Computed values

Crystal  System  Theory  Remark  Result
non-crystalline Si3N4 with 4.3 surface NH2 and 4.3 surface NH per square nanometer  reaction Mo(cht)(CO)3 → Mo(cht)(CO)2* + CO (Mo(cht)(CO)3 = tricarbonyl(cycloheptatriene)molybdenum), 1.16 nm² slab cell, gas phase at 10 Pa  transition-state theory on rev-vdW-DF2//r2SCAN+rVV10  this method missed its lab check on sticking probabilities; its edge-sharing tetrahedra may be unusually reactive; one patch of a glass that a learned potential made; the slab has a lower form  log₁₀ of the net reaction rate per surface site (s⁻¹) at 150 °C, side reactions ignored -11.2; log₁₀ of the net reaction rate per surface site (s⁻¹) at 250 °C, side reactions ignored -9.4; log₁₀ of the net reaction rate per surface site (s⁻¹) at 350 °C, side reactions ignored -8.1; log₁₀ of the net reaction rate per surface site (s⁻¹) at 450 °C, side reactions ignored -7.2
clean (0001) facet of Co  reaction Hf(NMe2)4 → C8H23HfN4* + H* (by C-H scission; Hf(NMe2)4 = tetrakis(dimethylamido)hafnium) at a full inhibitor layer of bis(dimethylamino)dimethylsilane (bound by SiMe2(NMe2)2 → SiC6H17N2* + ½ H2; 0.7 per nm²), 1.47 nm² slab cell, gas phase at 10 Pa  transition-state theory on optB88-vdW//r2SCAN+rVV10  not checked against measurements; assumes that the H is carried off; with estimated vibrations  log₁₀ of the net reaction rate per surface site (s⁻¹) at 150 °C, side reactions ignored -4.6; log₁₀ of the net reaction rate per surface site (s⁻¹) at 250 °C, side reactions ignored -2.1; log₁₀ of the net reaction rate per surface site (s⁻¹) at 350 °C, side reactions ignored -2.6
clean (0001) facet of Ru  reaction Ru(tmm)(CO)3 → Ru(tmm)(CO)2* + CO* (Ru(tmm)(CO)3 = tricarbonyl(trimethylenemethane)ruthenium) at a full inhibitor layer of benzotriazole (bound by benzotriazole → C6H5N3*; 1.9 per nm²), less one molecule per cell,, 1.57 nm² slab cell, gas phase at 10 Pa  transition-state theory on r2SCAN+rVV10  not checked against measurements; the product can fall back, so it assumes a further step that takes 1 s; with estimated vibrations  log₁₀ of the net reaction rate per surface site (s⁻¹) at 150 °C, side reactions ignored 2.6; log₁₀ of the net reaction rate per surface site (s⁻¹) at 250 °C, side reactions ignored 2.1; log₁₀ of the net reaction rate per surface site (s⁻¹) at 350 °C, side reactions ignored 1.8
clean (110) facet of W  reaction [C5H4N]* + HfCp2Me2 → Me* + [C5H4N]Hf(C5H5)2Me* (HfCp2Me2 = bis(cyclopentadienyl)dimethylhafnium) at a full inhibitor layer of pyridine (bound by pyridine → C5H4N* + ½ H2; 4.7 per nm²), 1.48 nm² slab cell, gas phase at 10 Pa  transition-state theory on optB88-vdW//r2SCAN+rVV10  not checked against measurements; a higher saddle may lie on the way; from a constrained structure, not a true saddle; the product can fall back, so it assumes a further step that takes 1 s; with estimated vibrations  log₁₀ of the net reaction rate per surface site (s⁻¹) at 150 °C, side reactions ignored -34.8; log₁₀ of the net reaction rate per surface site (s⁻¹) at 250 °C, side reactions ignored -31.3; log₁₀ of the net reaction rate per surface site (s⁻¹) at 350 °C, side reactions ignored -28.9
a-SiO2 (4.1 OH/nm²)  reaction [C6H4N3]* + Hf(NMe2)4 → NMe2* + [C6H4N3]Hf(NMe2)3 (Hf(NMe2)4 = tetrakis(dimethylamido)hafnium) at a full inhibitor layer of benzotriazole (bound by benzotriazole + OH* → C6H4N3* + H2O; 2.1 per nm²), less one molecule per cell,, 1.45 nm² slab cell, gas phase at 10 Pa  transition-state theory on optB88-vdW//r2SCAN+rVV10  not checked against measurements; an unconfirmed saddle; one patch of a glass that a learned potential made; the reference layer relaxed to a lower form; the slab has a lower form; with estimated vibrations  log₁₀ of the net reaction rate per surface site (s⁻¹) at 150 °C, side reactions ignored 4.1; log₁₀ of the net reaction rate per surface site (s⁻¹) at 250 °C, side reactions ignored 3.1; log₁₀ of the net reaction rate per surface site (s⁻¹) at 350 °C, side reactions ignored 2.1
a-Ta2O5 (4.7 OH/nm²)  reaction MoO2Br2 → MoO2Br* + Br*, 1.27 nm² slab cell, gas phase at 10 Pa  transition-state theory on ωB97M-V//r2SCAN+rVV10  r2SCAN+rVV10 missed its lab check on sticking probabilities; a higher saddle may lie on the way; includes a surface proton's move; one patch of a glass that a learned potential made; other bonds change too; the product can fall back, so it assumes a further step that takes 1 s; the saddle may be that of another motion; the slab has a lower form; with estimated vibrations  log₁₀ of the net reaction rate per surface site (s⁻¹) at 150 °C, side reactions ignored 4.2; log₁₀ of the net reaction rate per surface site (s⁻¹) at 250 °C, side reactions ignored 3.9; log₁₀ of the net reaction rate per surface site (s⁻¹) at 350 °C, side reactions ignored 1.3; log₁₀ of the net reaction rate per surface site (s⁻¹) at 450 °C, side reactions ignored -0.8
a-Al2O3 (7.2 OH/nm²)  reaction WOCl4 → WOCl3* + Cl* (with one of the surface's O pulled off it and onto the W in the product's settled form), 1.11 nm² slab cell, gas phase at 10 Pa  transition-state theory on r2SCAN+rVV10  this method missed its lab check on sticking probabilities; a higher saddle may lie on the way; includes a surface proton's move; one patch of a glass that a learned potential made; other bonds change too; the product can fall back, so it assumes a further step that takes 1 s; the slab has a lower form; with estimated vibrations  log₁₀ of the net reaction rate per surface site (s⁻¹) at 150 °C, side reactions ignored 4.1; log₁₀ of the net reaction rate per surface site (s⁻¹) at 250 °C, side reactions ignored 3.9; log₁₀ of the net reaction rate per surface site (s⁻¹) at 350 °C, side reactions ignored 2.7; log₁₀ of the net reaction rate per surface site (s⁻¹) at 450 °C, side reactions ignored 0.3
clean (110) facet of Mo  reaction AlEt3 → AlEt2* + Et* (AlEt3 = triethylaluminium) at a full inhibitor layer of (dimethylamino)trimethylsilane (bound by SiMe3(NMe2) → SiC5H14N* + ½ H2; 2.0 per nm²), less one molecule per cell,, 1.54 nm² slab cell, gas phase at 10 Pa  transition-state theory on optB88-vdW//r2SCAN+rVV10  not checked against measurements; the product can fall back, so it assumes a further step that takes 1 s; with estimated vibrations  log₁₀ of the net reaction rate per surface site (s⁻¹) at 150 °C, side reactions ignored 3.5; log₁₀ of the net reaction rate per surface site (s⁻¹) at 250 °C, side reactions ignored 3.0; log₁₀ of the net reaction rate per surface site (s⁻¹) at 350 °C, side reactions ignored 2.6
bare Cu(111)  reaction RuCp2 → C10H9Ru* + H* (by C-H scission; RuCp2 = bis(cyclopentadienyl)ruthenium) at a full inhibitor layer of butylphosphonic acid (bound by BuPO3H2 → PC4H10O3* + ½ H2; 5.4 per nm²), less one molecule per cell,, 1.48 nm² cell, gas at 10 Pa  transition-state theory on rev-vdW-DF2//r2SCAN+rVV10  not checked against measurements; a higher saddle may lie on the way; an unconfirmed saddle; assumes that the H is carried off; the inhibitors move aside, over an unknown barrier; the reference layer relaxed to a lower form; with estimated vibrations  log₁₀ of the net reaction rate per surface site (s⁻¹) at 150 °C, side reactions ignored -41.4; log₁₀ of the net reaction rate per surface site (s⁻¹) at 250 °C, side reactions ignored -33.5; log₁₀ of the net reaction rate per surface site (s⁻¹) at 350 °C, side reactions ignored -28.0
a-HfO2 (6.7 OH/nm²)  reaction O-[C6H11]* + Ru(EtCp)2 → O-Ru(EtCp)* + [C6H11]EtCp (Ru(EtCp)2 = bis(ethylcyclopentadienyl)ruthenium) at a full inhibitor layer of 3-hexyne (bound by hexyne + H* → C6H11*; 2.5 per nm²), 1.19 nm² slab cell, gas phase at 10 Pa  transition-state theory on optB88-vdW//r2SCAN+rVV10  not checked against measurements; an unconfirmed saddle; one patch of a glass that a learned potential made; the separated products may be too high; with estimated vibrations  log₁₀ of the net reaction rate per surface site (s⁻¹) at 150 °C, side reactions ignored -32.8; log₁₀ of the net reaction rate per surface site (s⁻¹) at 250 °C, side reactions ignored -26.9; log₁₀ of the net reaction rate per surface site (s⁻¹) at 350 °C, side reactions ignored -22.9
wz-CoO(0001) with 5.7 bridging OH nm⁻², as a model of the native oxide on cobalt  reaction Ru(EtCp)2 → C14H17Ru* + H* (by C-H scission, and then H2O leaves to the gas; Ru(EtCp)2 = bis(ethylcyclopentadienyl)ruthenium) at a full inhibitor layer of aniline (bound by aniline + OH* → C6H6N* + H2O; 3.6 per nm²), less one molecule per cell,, 1.40 nm² slab cell, gas phase at 10 Pa  transition-state theory on r2SCAN+rVV10  not checked against measurements; an unconfirmed saddle; other bonds change too; the reference layer relaxed to a lower form; with estimated vibrations  log₁₀ of the net reaction rate per surface site (s⁻¹) at 150 °C, side reactions ignored -20.4; log₁₀ of the net reaction rate per surface site (s⁻¹) at 250 °C, side reactions ignored -16.0; log₁₀ of the net reaction rate per surface site (s⁻¹) at 350 °C, side reactions ignored -12.9
clean (100) surface of TiN  reaction HfCl4 → HfCl3* + Cl*, 1.16 nm² slab cell, gas phase at 10 Pa  transition-state theory on rev-vdW-DF2//r2SCAN+rVV10  this method missed its lab check on sticking probabilities; the product can fall back, so it assumes a further step that takes 1 s  log₁₀ of the net reaction rate per surface site (s⁻¹) at 150 °C, side reactions ignored -15.7; log₁₀ of the net reaction rate per surface site (s⁻¹) at 250 °C, side reactions ignored -12.4; log₁₀ of the net reaction rate per surface site (s⁻¹) at 350 °C, side reactions ignored -10.2; log₁₀ of the net reaction rate per surface site (s⁻¹) at 450 °C, side reactions ignored -8.6